{"compound": "HfSiO4", "space_group": "I41/amd", "system": "Fe on Hf's site, net spin 7 μB at charge +1 and 6 μB at charge 0, in a metastable form at charge 0", "method": "r2SCAN", "remark": "the carrier changes its orbital on the way; one charge would lose its carrier to a band; depends on the cell's size; from an extrapolated curve; such barriers missed their lab check, and real ones can be far lower", "Eb,p (classical, CC diagram, q = 0 before capture) [eV]": 0.18, "Marcus barrier for valence-band hole capture by the 0 charge state [eV]": 0.18}
{"compound": "amorphous 1:3:6 indium-gallium-zinc oxide", "system": "O atom (neighbours Zn at 1.87 Å (which has 4 O), Zn at 1.91 Å (4 O), Zn at 1.92 Å (4 O)), defect-free, quenched sample 7, 1 eV broadening, energy scale calibrated to ZnO's measured peak", "method": "LAK with a full core hole on r2SCAN geometries", "remark": "such values missed their lab check; a learned potential made the glass", "O K-edge absorption threshold (taken at a cross-section of 0.25 Mb) [eV]": 531.50, "E_centroid (O K-edge XAS, 528–548 eV) [eV]": 538.59, "location of the 1st of 6 maxima in the O K-edge absorption cross-section [eV]": 533.2, "energy position of oxygen K-edge XANES peak 2 of 6 [eV]": 536.1, "O K-edge absorption peak energy (3rd of 6 peaks) [eV]": 537.8, "oxygen K-edge absorption peak energy (4th of 6 peaks) [eV]": 539.9}
{"compound": "diffusion of the pair of substitutional Cu and a vacancy on Ti sites along the Σ3 (111)[1-10] symmetric tilt grain boundary in rock-salt TiN", "method": "r2SCAN", "remark": "not checked against measurements", "defect segregation energy with respect to bulk TiN (negative = bound) [eV]": 0.19}
{"compound": "a-Al2O3/a-InGaZnO4 stack", "system": "O vacancy with added 2 F (charge 0; 2.4 Å into the amorphous Al2O3 from the interface; nearest its centre are F at 1.8 Å, O at 1.8 Å and Al at 1.8 Å) in a stack", "method": "PBEsol on HSE06 geometries", "remark": "atoms' shifts narrowly missed their lab check; one small model of the interface", "O 1s ΔBE due to the defect (initial state, single atom, r = 1.8 Å from the defect centre) [eV]": -0.11, "Al 2p ΔBE due to the defect (initial state, single atom, r = 1.8 Å from the defect centre) [eV]": 0.32, "O 1s ΔBE due to the defect (initial state, single atom, r = 2.0 Å from the defect centre) [eV]": -0.20, "Al 2p ΔBE due to the defect (initial state, single atom, r = 2.9 Å from the defect centre) [eV]": 0.39, "O 1s ΔBE due to the defect (initial state, single atom, r = 3.1 Å from the defect centre) [eV]": 0.09, "Ga 2p ΔBE due to the defect (initial state, single atom, r = 3.1 Å from the defect centre) [eV]": 0.34}
{"compound": "a-InGaO (In:Ga = 1:1)", "system": "O atom (bonded to 2 In and 1 Ga; 2.60 Å from the defect) at interstitial H (charge -1; as H on metal; nearest metals Ga at 1.5 Å, In at 2.3 Å, Ga at 3.2 Å, In at 3.3 Å and Ga at 3.3 Å)", "method": "HSE06 on r2SCAN geometries", "remark": "such values missed their lab check; a learned potential made the glass; usually not the lowest form at this charge", "electric quadrupole coupling constant C_Q of the O-17 nucleus [MHz]": 6.17}
{"compound": "pristine (110) facet of GaP", "system": "reaction GaCl3(g) → GaCl2* + Cl* (dissociative adsorption; GaCl2 goes to the P atom and Cl to the Ga atom) at two bonded surface atoms (bare Ga and bare P), 1.25 nm² cell", "method": "transition-state theory on r2SCAN+rVV10", "remark": "this method missed its lab check on barriers", "base-10 logarithm of the forward reaction rate constant (s⁻¹) from the adsorbed complex at 400 °C": 6.8, "base-10 logarithm of the forward reaction rate constant (s⁻¹) from the adsorbed complex at 550 °C": 8.0, "base-10 logarithm of the forward reaction rate constant (s⁻¹) from the adsorbed complex at 700 °C": 8.8}
{"compound": "amorphous 1:2:1 indium-gallium-zinc oxide", "system": "In atom (bonded to 4 O; to 5 O without the defect; 2.37 Å from the defect) at an O vacancy (charge +2; the missing O was bonded to 1 In and 2 Ga; nearest metals Ga at 2.0 Å, In at 2.4 Å, Ga at 3.0 Å, Ga at 3.1 Å and Ga at 3.2 Å)", "method": "HSE06 on r2SCAN geometries", "remark": "such values missed their lab check, which had only other elements; a learned potential made the glass", "QCC C_Q for In-115 [MHz]": 308}
{"compound": "aluminium", "space_group": "#225", "system": "atomic chlorine adsorbed on the (111) surface, unreconstructed, with the B step (close-packed, with a triangular microfacet), on the vicinal (332) surface with terraces 13.1 Å wide, one Cl per 8.5 Å of step, with Cl in the terrace's middle, bonded to 2 Al of the terrace", "method": "PBEsol", "height h above the ideal (unrelaxed) terrace [Å]": 2.16, "shortest Cl-Al interatomic distance [Å]": 2.47}